Computed values

* bare Si(100), with buckled dimers (p(2×2)), B atom (in B2H6; bonded to 3 H, and to Si of the surface) of reacted B2H6 (rearranged), coverage 0.85 per nm²: r²SCAN ΔSCF on r²SCAN+rVV10 geometries (remark: its lab check passed, but had no case like this; other products may be lower) B 1s BE (vs. E_vac of the adsorbate-free surface, one-point calibration to experiment) 193.37 eV